Relaxed structures from a DFT study of Pd at the Σ27 (115)[1-10] symmetric tilt grain boundary in fcc Cu

They can include metastable forms and reference structures, such as a clean host or a free molecule. Learned potentials proposed many of the starting structures, and made any amorphous part.

A periodic cell (Cu215Pd), relaxed in r2SCAN with the first 30 atoms held:
216
Lattice="7.5851 0 0 0 13.1378 0 0 0 24.9664" pbc="T T T"
Cu 0 7.559 0.283
Cu 2.528 7.559 0.283
Cu 5.057 7.559 0.283
Cu 1.264 2.945 0.716
Cu 3.793 2.945 0.716
Cu 6.321 2.945 0.716
Cu 1.264 5.498 1.005
Cu 3.793 5.498 1.005
Cu 6.321 5.498 1.005
Cu 0 10.713 0.956
Cu 2.528 10.713 0.956
Cu 5.057 10.713 0.956
Cu 1.264 12.79 1.396
Cu 3.793 12.79 1.396
Cu 6.321 12.79 1.396
Cu 1.264 6.221 23.57
Cu 3.793 6.221 23.57
Cu 6.321 6.221 23.57
Cu 0 4.144 24.01
Cu 2.528 4.144 24.01
Cu 5.057 4.144 24.01
Cu 1.264 12.067 23.961
Cu 3.793 12.067 23.961
Cu 6.321 12.067 23.961
Cu 1.264 9.514 24.25
Cu 3.793 9.514 24.25
Cu 6.321 9.514 24.25
Cu 0 0.99 24.683
Cu 2.528 0.99 24.683
Cu 5.057 0.99 24.683
Cu 1.262 8.716 2.038
Cu 3.79 8.717 2.035
Cu 6.318 8.716 2.037
Cu 0.003 1.589 2.287
Cu 2.531 1.589 2.286
Cu 5.061 1.59 2.287
Cu 2.526 4.087 2.633
Cu 5.055 4.087 2.633
Cu 7.583 4.087 2.633
Cu 2.523 6.678 3.006
Cu 5.05 6.679 3.006
Cu 7.579 6.678 3.006
Cu 1.263 10.97 3.086
Cu 3.791 10.97 3.086
Cu 6.32 10.969 3.086
Cu 1.267 0.128 3.817
Cu 3.795 0.127 3.814
Cu 6.324 0.127 3.817
Cu 1.262 2.539 4.233
Cu 3.791 2.539 4.231
Cu 6.319 2.538 4.233
Cu 2.524 9.142 4.179
Cu 5.049 9.143 4.178
Cu 7.579 9.141 4.179
Cu 1.257 4.977 4.598
Cu 3.785 4.975 4.601
Cu 6.313 4.977 4.598
Cu 1.252 7.335 5.24
Cu 3.78 7.337 5.241
Cu 6.308 7.335 5.24
Cu 2.527 11.622 5.16
Cu 5.053 11.622 5.16
Cu 7.583 11.62 5.159
Cu 2.528 0.898 5.811
Cu 5.051 0.898 5.811
Cu 7.582 0.899 5.813
Cu 2.518 3.285 6.235
Cu 5.047 3.284 6.236
Cu 7.575 3.288 6.232
Cu 1.257 9.858 6.251
Cu 3.783 9.862 6.258
Cu 6.309 9.858 6.251
Cu 2.514 5.671 6.665
Cu 5.04 5.67 6.665
Cu 7.569 5.672 6.664
Cu 1.266 12.364 7.231
Cu 3.787 12.364 7.245
Cu 6.309 12.363 7.23
Cu 2.512 8.087 7.325
Cu 5.04 8.087 7.325
Cu 7.568 8.087 7.324
Cu 1.26 1.606 7.864
Cu 3.781 1.588 7.881
Cu 6.303 1.604 7.866
Cu 1.248 4.034 8.238
Cu 3.775 4.025 8.241
Cu 6.302 4.033 8.238
Cu 2.513 10.57 8.338
Cu 5.046 10.57 8.338
Cu 7.573 10.553 8.325
Cu 1.242 6.44 8.662
Cu 3.77 6.439 8.663
Cu 6.298 6.439 8.662
Cu 1.246 8.722 9.41
Cu 3.775 8.73 9.409
Cu 6.302 8.722 9.41
Cu 2.558 13.018 9.499
Cu 5.009 13.016 9.499
Pd 7.577 13.02 9.514
Cu 2.509 2.482 9.845
Cu 5.042 2.482 9.845
Cu 7.568 2.515 9.85
Cu 2.504 4.975 10.185
Cu 5.032 4.975 10.186
Cu 7.561 4.983 10.187
Cu 1.258 10.932 10.507
Cu 6.298 10.933 10.505
Cu 3.778 10.965 10.489
Cu 1.247 6.898 11.095
Cu 3.774 6.898 11.092
Cu 6.3 6.899 11.095
Cu 1.254 1.127 11.523
Cu 3.777 1.099 11.491
Cu 6.299 1.125 11.522
Cu 2.51 8.962 11.555
Cu 5.035 8.963 11.554
Cu 7.565 8.956 11.559
Cu 1.24 3.648 11.773
Cu 3.768 3.634 11.765
Cu 6.296 3.647 11.772
Cu 2.51 12.183 12.205
Cu 5.044 12.183 12.204
Cu 7.568 12.179 12.213
Cu 2.512 5.582 12.782
Cu 5.036 5.582 12.783
Cu 7.567 5.584 12.785
Cu 1.243 10.21 13.194
Cu 3.77 10.217 13.19
Cu 6.298 10.21 13.194
Cu 2.504 2.469 13.461
Cu 5.034 2.468 13.461
Cu 7.562 2.475 13.469
Cu 1.252 7.641 13.505
Cu 3.779 7.646 13.5
Cu 6.307 7.641 13.505
Cu 1.246 0.383 13.894
Cu 3.774 0.382 13.883
Cu 6.303 0.383 13.894
Cu 1.248 4.455 14.553
Cu 3.775 4.452 14.551
Cu 6.303 4.456 14.553
Cu 2.502 11.571 14.767
Cu 5.032 11.571 14.766
Cu 7.559 11.57 14.766
Cu 2.515 9.076 15.116
Cu 5.041 9.076 15.116
Cu 7.571 9.073 15.117
Cu 2.519 6.491 15.504
Cu 5.046 6.491 15.505
Cu 7.575 6.49 15.507
Cu 1.243 2.188 15.592
Cu 3.771 2.188 15.588
Cu 6.299 2.189 15.592
Cu 1.235 13.026 16.307
Cu 3.764 13.028 16.302
Cu 6.293 13.026 16.307
Cu 2.514 4.013 16.682
Cu 5.042 4.013 16.681
Cu 7.571 4.013 16.682
Cu 1.246 10.619 16.719
Cu 3.775 10.621 16.717
Cu 6.304 10.619 16.719
Cu 1.257 8.187 17.09
Cu 3.784 8.188 17.09
Cu 6.312 8.187 17.089
Cu 2.509 1.523 17.661
Cu 5.036 1.523 17.662
Cu 7.565 1.523 17.663
Cu 1.259 5.827 17.725
Cu 3.787 5.827 17.724
Cu 6.315 5.827 17.725
Cu 2.51 12.249 18.302
Cu 5.037 12.249 18.302
Cu 7.566 12.249 18.304
Cu 1.253 3.289 18.74
Cu 3.781 3.289 18.74
Cu 6.31 3.289 18.74
Cu 2.519 9.866 18.724
Cu 5.047 9.867 18.725
Cu 7.576 9.866 18.726
Cu -0.001 7.483 19.154
Cu 2.528 7.482 19.154
Cu 5.056 7.482 19.154
Cu 1.249 0.767 19.74
Cu 3.778 0.767 19.74
Cu 6.305 0.767 19.74
Cu 2.527 5.065 19.8
Cu 5.055 5.065 19.8
Cu 7.583 5.065 19.8
Cu 1.254 11.547 20.366
Cu 3.783 11.547 20.367
Cu 6.311 11.547 20.366
Cu 1.263 9.113 20.73
Cu 3.791 9.113 20.73
Cu 6.319 9.113 20.73
Cu 2.522 2.572 20.801
Cu 5.05 2.573 20.801
Cu 7.578 2.572 20.801
Cu 1.271 6.702 21.149
Cu 3.799 6.702 21.149
Cu 6.327 6.702 21.149
Cu 1.263 4.407 21.877
Cu 3.791 4.407 21.877
Cu 6.32 4.406 21.877
Cu 2.521 0.108 21.967
Cu 5.049 0.108 21.968
Cu 7.578 0.108 21.967
Cu 2.525 10.656 22.333
Cu 5.054 10.656 22.333
Cu 7.582 10.656 22.332
Cu 0.004 8.16 22.678
Cu 2.533 8.16 22.678
Cu 5.061 8.16 22.678
Cu 1.262 2.15 22.934
Cu 3.79 2.15 22.935
Cu 6.319 2.15 22.935

A periodic cell (Cu215Pd), relaxed in r2SCAN with the first 30 atoms held:
216
Lattice="7.5851 0 0 0 13.1378 0 0 0 24.9664" pbc="T T T"
Cu 0 7.559 0.283
Cu 2.528 7.559 0.283
Cu 5.057 7.559 0.283
Cu 1.264 2.945 0.716
Cu 3.793 2.945 0.716
Cu 6.321 2.945 0.716
Cu 1.264 5.498 1.005
Cu 3.793 5.498 1.005
Cu 6.321 5.498 1.005
Cu 0 10.713 0.956
Cu 2.528 10.713 0.956
Cu 5.057 10.713 0.956
Cu 1.264 12.79 1.396
Cu 3.793 12.79 1.396
Cu 6.321 12.79 1.396
Cu 1.264 6.221 23.57
Cu 3.793 6.221 23.57
Cu 6.321 6.221 23.57
Cu 0 4.144 24.01
Cu 2.528 4.144 24.01
Cu 5.057 4.144 24.01
Cu 1.264 12.067 23.961
Cu 3.793 12.067 23.961
Cu 6.321 12.067 23.961
Cu 1.264 9.514 24.25
Cu 3.793 9.514 24.25
Cu 6.321 9.514 24.25
Cu 0 0.99 24.683
Cu 2.528 0.99 24.683
Cu 5.057 0.99 24.683
Cu 1.262 8.722 2.027
Cu 3.79 8.721 2.027
Cu 6.319 8.721 2.027
Cu 0.003 1.595 2.286
Cu 2.531 1.595 2.286
Cu 5.06 1.594 2.286
Cu 2.526 4.094 2.634
Cu 5.055 4.094 2.634
Cu 7.583 4.094 2.634
Cu 2.523 6.684 3.002
Cu 5.051 6.683 3.003
Cu 7.579 6.684 3.002
Cu 1.263 10.976 3.084
Cu 3.791 10.975 3.084
Cu 6.319 10.975 3.085
Cu 1.266 0.137 3.811
Cu 3.793 0.137 3.811
Cu 6.324 0.137 3.811
Cu 1.262 2.554 4.231
Cu 3.79 2.554 4.231
Cu 6.32 2.554 4.231
Cu 2.523 9.141 4.159
Cu 5.051 9.14 4.157
Cu 7.579 9.141 4.159
Cu 1.257 4.99 4.603
Cu 3.785 4.99 4.603
Cu 6.314 4.99 4.603
Cu 1.252 7.346 5.237
Cu 3.78 7.347 5.238
Cu 6.309 7.347 5.237
Cu 2.525 11.633 5.151
Cu 5.053 11.634 5.151
Cu 7.583 11.633 5.151
Cu 2.524 0.924 5.798
Cu 5.053 0.924 5.794
Cu 7.581 0.924 5.799
Cu 2.518 3.312 6.237
Cu 5.047 3.313 6.234
Cu 7.576 3.312 6.238
Cu 1.254 9.86 6.22
Cu 3.783 9.86 6.219
Cu 6.31 9.861 6.219
Cu 2.513 5.695 6.675
Cu 5.041 5.695 6.674
Cu 7.57 5.694 6.675
Cu 1.257 12.398 7.209
Cu 3.787 12.397 7.21
Cu 6.312 12.397 7.21
Cu 2.512 8.104 7.32
Cu 5.04 8.105 7.32
Cu 7.568 8.104 7.32
Cu 3.784 1.633 7.849
Cu 6.307 1.633 7.85
Cu 1.253 1.635 7.857
Cu 3.777 4.067 8.248
Cu 6.301 4.066 8.249
Cu 1.246 4.069 8.25
Cu 2.515 10.591 8.277
Cu 5.043 10.591 8.28
Cu 7.571 10.591 8.278
Cu 1.241 6.477 8.681
Cu 3.771 6.473 8.68
Cu 6.296 6.472 8.68
Cu 1.246 8.784 9.394
Cu 3.772 8.776 9.392
Cu 6.303 8.777 9.391
Cu 2.529 13.057 9.377
Cu 5.045 13.059 9.406
Cu 7.562 13.056 9.376
Cu 2.53 2.523 9.819
Cu 5.039 2.495 9.838
Cu 7.55 2.522 9.821
Cu 2.506 5.016 10.212
Cu 5.032 5.004 10.214
Cu 7.558 5.015 10.212
Cu 1.248 11.077 10.407
Cu 3.774 11.058 10.404
Cu 6.306 11.059 10.404
Cu 1.247 6.973 11.1
Cu 3.776 6.973 11.099
Cu 6.302 6.973 11.099
Cu 3.813 1.01 11.443
Cu 6.27 1.008 11.442
Pd 1.25 1.01 11.455
Cu 2.508 9.073 11.515
Cu 5.037 9.072 11.513
Cu 7.565 9.073 11.514
Cu 1.24 3.639 11.77
Cu 3.765 3.603 11.76
Cu 6.299 3.602 11.759
Cu 5.04 12.078 12.236
Cu 2.526 12.045 12.267
Cu 7.555 12.046 12.265
Cu 5.04 5.573 12.746
Cu 2.515 5.584 12.751
Cu 7.565 5.585 12.752
Cu 1.242 10.135 13.274
Cu 3.774 10.137 13.27
Cu 6.295 10.139 13.269
Cu 2.503 2.419 13.445
Cu 5.032 2.408 13.429
Cu 7.561 2.418 13.444
Cu 1.251 7.621 13.512
Cu 3.782 7.621 13.51
Cu 6.305 7.622 13.51
Cu 1.244 0.324 13.926
Cu 3.771 0.336 13.872
Cu 6.304 0.336 13.871
Cu 1.247 4.424 14.507
Cu 3.776 4.417 14.504
Cu 6.304 4.417 14.504
Cu 2.507 11.531 14.808
Cu 5.032 11.543 14.795
Cu 7.558 11.531 14.807
Cu 2.515 9.022 15.161
Cu 5.043 9.025 15.161
Cu 7.569 9.022 15.161
Cu 2.519 6.448 15.507
Cu 5.047 6.444 15.508
Cu 7.574 6.448 15.506
Cu 1.241 2.163 15.578
Cu 3.771 2.162 15.566
Cu 6.296 2.162 15.566
Cu 1.237 13.002 16.324
Cu 3.766 13.01 16.307
Cu 6.295 13.01 16.307
Cu 2.514 3.997 16.647
Cu 7.569 3.997 16.648
Cu 5.042 3.996 16.65
Cu 1.248 10.587 16.744
Cu 3.779 10.593 16.742
Cu 6.302 10.594 16.743
Cu 1.256 8.15 17.116
Cu 3.785 8.154 17.117
Cu 6.312 8.154 17.117
Cu 2.51 1.513 17.653
Cu 5.037 1.514 17.65
Cu 7.563 1.513 17.653
Cu 1.258 5.792 17.734
Cu 3.786 5.794 17.734
Cu 6.315 5.794 17.733
Cu 2.512 12.233 18.309
Cu 5.039 12.237 18.304
Cu 7.565 12.233 18.31
Cu 1.253 3.285 18.72
Cu 3.781 3.285 18.721
Cu 6.31 3.285 18.721
Cu 2.521 9.847 18.741
Cu 5.048 9.85 18.744
Cu 7.576 9.847 18.742
Cu -0.001 7.459 19.168
Cu 2.527 7.459 19.168
Cu 5.056 7.46 19.167
Cu 1.249 0.76 19.732
Cu 3.778 0.76 19.733
Cu 6.306 0.76 19.733
Cu 2.526 5.046 19.811
Cu 5.055 5.047 19.811
Cu 7.583 5.046 19.811
Cu 1.255 11.539 20.37
Cu 3.784 11.539 20.369
Cu 6.311 11.539 20.37
Cu 1.263 9.102 20.74
Cu 3.791 9.102 20.741
Cu 6.319 9.102 20.74
Cu 2.521 2.567 20.791
Cu 5.05 2.568 20.791
Cu 7.578 2.567 20.791
Cu 1.27 6.69 21.158
Cu 3.799 6.69 21.157
Cu 6.327 6.69 21.157
Cu 1.263 4.396 21.883
Cu 3.791 4.396 21.883
Cu 6.32 4.396 21.883
Cu 2.521 0.104 21.962
Cu 5.05 0.104 21.963
Cu 7.578 0.103 21.963
Cu 2.526 10.654 22.335
Cu 5.054 10.653 22.336
Cu 7.582 10.653 22.335
Cu 0.004 8.156 22.683
Cu 2.533 8.156 22.683
Cu 5.061 8.156 22.683
Cu 1.262 2.143 22.93
Cu 3.79 2.143 22.93
Cu 6.319 2.143 22.93

A periodic cell (Cu215Pd), relaxed in r2SCAN with the first 30 atoms held:
216
Lattice="7.5851 0 0 0 13.1378 0 0 0 24.9664" pbc="T T T"
Cu 0 7.559 0.283
Cu 2.528 7.559 0.283
Cu 5.057 7.559 0.283
Cu 1.264 2.945 0.716
Cu 3.793 2.945 0.716
Cu 6.321 2.945 0.716
Cu 1.264 5.498 1.005
Cu 3.793 5.498 1.005
Cu 6.321 5.498 1.005
Cu 0 10.713 0.956
Cu 2.528 10.713 0.956
Cu 5.057 10.713 0.956
Cu 1.264 12.79 1.396
Cu 3.793 12.79 1.396
Cu 6.321 12.79 1.396
Cu 1.264 6.221 23.57
Cu 3.793 6.221 23.57
Cu 6.321 6.221 23.57
Cu 0 4.144 24.01
Cu 2.528 4.144 24.01
Cu 5.057 4.144 24.01
Cu 1.264 12.067 23.961
Cu 3.793 12.067 23.961
Cu 6.321 12.067 23.961
Cu 1.264 9.514 24.25
Cu 3.793 9.514 24.25
Cu 6.321 9.514 24.25
Cu 0 0.99 24.683
Cu 2.528 0.99 24.683
Cu 5.057 0.99 24.683
Cu 1.262 8.719 2.028
Cu 3.79 8.72 2.027
Cu 6.319 8.72 2.028
Cu 0.004 1.59 2.287
Cu 2.532 1.59 2.287
Cu 5.061 1.59 2.287
Cu 2.527 4.087 2.632
Cu 5.055 4.087 2.633
Cu 7.583 4.088 2.633
Cu 2.523 6.679 3.003
Cu 5.051 6.679 2.999
Cu 7.579 6.679 3.003
Cu 1.264 10.972 3.09
Cu 3.791 10.973 3.089
Cu 6.321 10.973 3.089
Cu 1.267 0.128 3.816
Cu 3.795 0.13 3.816
Cu 6.325 0.13 3.816
Cu 1.262 2.54 4.232
Cu 3.79 2.541 4.233
Cu 6.319 2.541 4.233
Cu 2.523 9.134 4.16
Cu 5.051 9.136 4.159
Cu 7.579 9.134 4.16
Cu 1.257 4.977 4.599
Cu 3.786 4.979 4.598
Cu 6.313 4.979 4.598
Cu 1.252 7.334 5.235
Cu 3.783 7.337 5.237
Cu 6.306 7.337 5.236
Cu 2.526 11.626 5.167
Cu 5.055 11.628 5.163
Cu 7.584 11.626 5.168
Cu 2.524 0.902 5.812
Cu 5.053 0.906 5.809
Cu 7.583 0.901 5.812
Cu 2.519 3.29 6.234
Cu 5.047 3.294 6.234
Cu 7.575 3.29 6.234
Cu 1.255 9.843 6.22
Cu 3.787 9.848 6.222
Cu 6.308 9.848 6.223
Cu 2.515 5.672 6.664
Cu 5.041 5.68 6.668
Cu 7.568 5.673 6.664
Cu 3.789 12.381 7.243
Cu 6.314 12.381 7.243
Cu 2.515 8.084 7.318
Cu 5.04 8.095 7.33
Cu 7.566 8.084 7.318
Cu 1.259 12.373 7.251
Cu 1.253 1.607 7.867
Cu 3.783 1.611 7.867
Cu 6.308 1.611 7.867
Cu 1.246 4.034 8.24
Cu 3.776 4.042 8.24
Cu 6.303 4.042 8.241
Cu 2.531 10.547 8.271
Cu 7.559 10.546 8.27
Cu 5.045 10.569 8.305
Cu 1.242 6.436 8.659
Cu 3.769 6.452 8.67
Cu 6.299 6.452 8.67
Cu 1.248 8.707 9.394
Cu 3.773 8.748 9.414
Cu 6.306 8.748 9.413
Cu 2.534 13.081 9.444
Cu 7.559 13.081 9.442
Cu 5.047 13.051 9.47
Cu 2.513 2.492 9.843
Cu 5.04 2.487 9.842
Cu 7.568 2.491 9.843
Cu 2.505 4.982 10.19
Cu 5.032 4.98 10.19
Cu 7.56 4.982 10.19
Pd 1.25 11.018 10.466
Cu 3.808 11.015 10.461
Cu 6.276 11.014 10.461
Cu 1.246 6.904 11.092
Cu 3.779 6.911 11.095
Cu 6.298 6.911 11.095
Cu 1.249 1.067 11.474
Cu 3.778 1.087 11.484
Cu 6.305 1.087 11.484
Cu 5.037 8.992 11.544
Cu 2.515 8.96 11.561
Cu 7.559 8.961 11.559
Cu 1.24 3.621 11.758
Cu 3.768 3.627 11.76
Cu 6.297 3.627 11.76
Cu 5.04 12.174 12.232
Cu 2.541 12.188 12.27
Cu 7.539 12.188 12.269
Cu 2.51 5.574 12.77
Cu 5.039 5.57 12.774
Cu 7.568 5.574 12.77
Cu 1.24 10.202 13.209
Cu 3.77 10.198 13.209
Cu 6.298 10.199 13.208
Cu 2.505 2.469 13.459
Cu 5.033 2.475 13.462
Cu 7.562 2.469 13.459
Cu 1.251 7.634 13.506
Cu 3.779 7.635 13.504
Cu 6.308 7.635 13.504
Cu 1.245 0.391 13.898
Cu 3.78 0.396 13.904
Cu 6.295 0.396 13.904
Cu 1.247 4.457 14.547
Cu 3.774 4.458 14.549
Cu 6.306 4.458 14.549
Cu 2.504 11.571 14.78
Cu 5.031 11.57 14.773
Cu 7.558 11.571 14.781
Cu 2.513 9.069 15.123
Cu 5.042 9.068 15.122
Cu 7.571 9.069 15.123
Cu 2.518 6.489 15.51
Cu 5.047 6.488 15.507
Cu 7.576 6.489 15.511
Cu 1.243 2.194 15.591
Cu 3.772 2.196 15.594
Cu 6.299 2.196 15.594
Cu 1.237 13.031 16.311
Cu 3.767 13.03 16.312
Cu 6.291 13.03 16.312
Cu 2.514 4.019 16.68
Cu 5.043 4.022 16.681
Cu 7.571 4.019 16.68
Cu 1.247 10.62 16.724
Cu 3.777 10.619 16.724
Cu 6.302 10.619 16.725
Cu 1.256 8.188 17.096
Cu 3.784 8.188 17.094
Cu 6.312 8.188 17.095
Cu 2.509 1.527 17.664
Cu 5.037 1.527 17.666
Cu 7.566 1.527 17.664
Cu 1.259 5.828 17.73
Cu 3.787 5.829 17.73
Cu 6.316 5.829 17.73
Cu 5.038 12.25 18.308
Cu 2.51 12.251 18.306
Cu 7.566 12.251 18.305
Cu 1.254 3.294 18.739
Cu 3.782 3.294 18.739
Cu 6.31 3.294 18.739
Cu 2.519 9.868 18.729
Cu 5.047 9.867 18.731
Cu 7.575 9.868 18.729
Cu -0.001 7.484 19.158
Cu 2.528 7.485 19.158
Cu 5.056 7.484 19.158
Cu 1.249 0.769 19.741
Cu 3.778 0.769 19.742
Cu 6.306 0.769 19.742
Cu 2.527 5.066 19.803
Cu 5.056 5.066 19.804
Cu 7.584 5.066 19.803
Cu 1.254 11.548 20.368
Cu 3.783 11.548 20.369
Cu 6.312 11.548 20.369
Cu 1.262 9.114 20.733
Cu 3.79 9.114 20.733
Cu 6.319 9.114 20.733
Cu 2.522 2.575 20.8
Cu 5.05 2.575 20.8
Cu 7.578 2.575 20.8
Cu 1.271 6.703 21.151
Cu 3.799 6.703 21.151
Cu 6.328 6.703 21.151
Cu 1.264 4.407 21.878
Cu 3.792 4.407 21.879
Cu 6.321 4.407 21.879
Cu 2.521 0.109 21.969
Cu 5.049 0.108 21.969
Cu 7.578 0.108 21.969
Cu 2.525 10.656 22.334
Cu 5.054 10.656 22.334
Cu 7.582 10.656 22.334
Cu 0.005 8.161 22.679
Cu 2.533 8.161 22.68
Cu 5.061 8.161 22.679
Cu 1.262 2.15 22.934
Cu 3.79 2.15 22.934
Cu 6.318 2.15 22.934

A periodic cell (Cu215Pd), relaxed in r2SCAN with the first 30 atoms held:
216
Lattice="7.5851 0 0 0 13.1378 0 0 0 24.9664" pbc="T T T"
Cu 0 7.559 0.283
Cu 2.528 7.559 0.283
Cu 5.057 7.559 0.283
Cu 1.264 2.945 0.716
Cu 3.793 2.945 0.716
Cu 6.321 2.945 0.716
Cu 1.264 5.498 1.005
Cu 3.793 5.498 1.005
Cu 6.321 5.498 1.005
Cu 0 10.713 0.956
Cu 2.528 10.713 0.956
Cu 5.057 10.713 0.956
Cu 1.264 12.79 1.396
Cu 3.793 12.79 1.396
Cu 6.321 12.79 1.396
Cu 1.264 6.221 23.57
Cu 3.793 6.221 23.57
Cu 6.321 6.221 23.57
Cu 0 4.144 24.01
Cu 2.528 4.144 24.01
Cu 5.057 4.144 24.01
Cu 1.264 12.067 23.961
Cu 3.793 12.067 23.961
Cu 6.321 12.067 23.961
Cu 1.264 9.514 24.25
Cu 3.793 9.514 24.25
Cu 6.321 9.514 24.25
Cu 0 0.99 24.683
Cu 2.528 0.99 24.683
Cu 5.057 0.99 24.683
Cu 1.262 8.72 2.032
Cu 3.79 8.72 2.032
Cu 6.319 8.72 2.032
Cu 0.003 1.593 2.287
Cu 2.531 1.592 2.286
Cu 5.061 1.592 2.286
Cu 2.526 4.091 2.632
Cu 5.056 4.091 2.633
Cu 7.583 4.091 2.634
Cu 2.522 6.683 3.003
Cu 5.051 6.683 3.003
Cu 7.58 6.682 3.004
Cu 1.263 10.974 3.088
Cu 3.791 10.974 3.086
Cu 6.319 10.974 3.088
Cu 1.266 0.133 3.813
Cu 3.794 0.133 3.811
Cu 6.323 0.133 3.813
Cu 1.262 2.548 4.233
Cu 3.791 2.548 4.228
Cu 6.32 2.548 4.233
Cu 2.522 9.144 4.168
Cu 5.05 9.144 4.168
Cu 7.579 9.143 4.168
Cu 1.257 4.985 4.601
Cu 3.786 4.987 4.597
Cu 6.314 4.985 4.601
Cu 1.252 7.344 5.236
Cu 3.78 7.344 5.237
Cu 6.308 7.343 5.236
Cu 2.526 11.632 5.161
Cu 5.052 11.632 5.161
Cu 7.581 11.63 5.16
Cu 2.528 0.913 5.802
Cu 5.049 0.913 5.802
Cu 7.581 0.913 5.802
Cu 2.524 3.304 6.231
Cu 5.045 3.304 6.232
Cu 7.577 3.303 6.239
Cu 1.254 9.861 6.234
Cu 3.782 9.862 6.236
Cu 6.31 9.861 6.234
Cu 2.514 5.688 6.668
Cu 5.04 5.687 6.668
Cu 7.569 5.689 6.669
Cu 1.258 12.387 7.232
Cu 3.785 12.392 7.239
Cu 6.312 12.386 7.232
Cu 2.512 8.098 7.32
Cu 5.038 8.097 7.32
Cu 7.568 8.098 7.321
Cu 1.278 1.615 7.841
Cu 6.289 1.614 7.84
Cu 3.783 1.615 7.871
Cu 1.263 4.071 8.232
Cu 6.29 4.07 8.234
Cu 3.776 4.051 8.25
Cu 2.514 10.585 8.301
Cu 5.043 10.585 8.301
Cu 7.571 10.582 8.3
Cu 1.244 6.465 8.675
Cu 3.769 6.457 8.675
Cu 6.295 6.464 8.675
Cu 1.245 8.76 9.396
Cu 3.773 8.76 9.395
Cu 6.301 8.76 9.395
Cu 7.575 13.005 9.449
Cu 2.516 13.054 9.46
Cu 5.047 13.054 9.46
Cu 2.544 2.496 9.866
Cu 5.009 2.495 9.866
Pd 7.569 2.489 9.868
Cu 2.504 4.997 10.211
Cu 5.032 4.997 10.211
Cu 7.561 5.031 10.223
Cu 1.251 11.017 10.438
Cu 3.777 11.028 10.431
Cu 6.303 11.017 10.438
Cu 3.774 6.95 11.094
Cu 1.251 6.957 11.097
Cu 6.298 6.958 11.098
Cu 1.275 1.033 11.511
Cu 3.78 1.048 11.483
Cu 6.285 1.032 11.511
Cu 2.51 9.04 11.527
Cu 5.035 9.039 11.527
Cu 7.565 9.039 11.528
Cu 3.768 3.642 11.796
Cu 1.251 3.668 11.822
Cu 6.286 3.667 11.82
Cu 2.516 12.12 12.224
Cu 5.039 12.121 12.224
Cu 7.57 12.127 12.221
Cu 2.515 5.615 12.78
Cu 5.036 5.615 12.78
Cu 7.568 5.62 12.781
Cu 1.242 10.188 13.232
Cu 3.771 10.186 13.236
Cu 6.299 10.188 13.232
Cu 2.506 2.406 13.445
Cu 5.032 2.406 13.445
Cu 7.561 2.402 13.438
Cu 1.252 7.663 13.5
Cu 3.779 7.661 13.5
Cu 6.307 7.663 13.5
Cu 1.247 0.334 13.898
Cu 3.774 0.338 13.889
Cu 6.302 0.333 13.899
Cu 1.247 4.414 14.507
Cu 3.776 4.414 14.51
Cu 6.304 4.414 14.507
Cu 2.505 11.545 14.799
Cu 5.031 11.545 14.799
Cu 7.56 11.545 14.799
Cu 2.513 9.051 15.144
Cu 5.043 9.051 15.144
Cu 7.57 9.052 15.144
Cu 2.519 6.46 15.49
Cu 5.047 6.46 15.49
Cu 7.575 6.46 15.489
Cu 1.242 2.165 15.576
Cu 3.771 2.164 15.579
Cu 6.3 2.164 15.576
Cu 1.237 13.011 16.318
Cu 3.765 13.012 16.315
Cu 6.294 13.011 16.319
Cu 2.514 4.002 16.651
Cu 5.043 4.002 16.651
Cu 7.571 4.002 16.65
Cu 1.248 10.6 16.741
Cu 3.776 10.6 16.742
Cu 6.303 10.601 16.741
Cu 1.256 8.162 17.1
Cu 3.784 8.163 17.101
Cu 6.313 8.162 17.101
Cu 2.508 1.516 17.658
Cu 5.037 1.516 17.658
Cu 7.565 1.517 17.657
Cu 1.258 5.804 17.722
Cu 3.787 5.804 17.724
Cu 6.315 5.804 17.722
Cu 2.511 12.239 18.312
Cu 5.037 12.239 18.312
Cu 7.567 12.239 18.313
Cu 1.254 3.29 18.722
Cu 3.782 3.289 18.722
Cu 6.31 3.29 18.722
Cu 2.519 9.853 18.739
Cu 5.048 9.853 18.739
Cu 7.576 9.852 18.738
Cu 2.527 7.466 19.158
Cu 5.056 7.466 19.158
Cu 7.584 7.466 19.159
Cu 1.25 0.764 19.738
Cu 3.778 0.764 19.738
Cu 6.306 0.764 19.738
Cu 2.526 5.054 19.804
Cu 5.055 5.054 19.804
Cu 7.583 5.054 19.804
Cu 1.255 11.541 20.372
Cu 3.783 11.542 20.373
Cu 6.311 11.541 20.372
Cu 1.262 9.104 20.738
Cu 3.791 9.104 20.737
Cu 6.32 9.104 20.738
Cu 2.522 2.573 20.791
Cu 5.05 2.573 20.791
Cu 7.579 2.573 20.791
Cu 1.27 6.694 21.153
Cu 3.799 6.695 21.152
Cu 6.327 6.694 21.153
Cu 1.263 4.401 21.88
Cu 3.792 4.401 21.88
Cu 6.32 4.401 21.88
Cu 2.521 0.106 21.965
Cu 5.05 0.106 21.965
Cu 7.578 0.105 21.966
Cu 2.525 10.653 22.336
Cu 5.054 10.653 22.336
Cu 7.582 10.654 22.336
Cu 0.004 8.157 22.682
Cu 2.533 8.157 22.681
Cu 5.061 8.157 22.681
Cu 1.262 2.146 22.929
Cu 3.79 2.146 22.93
Cu 6.319 2.146 22.929
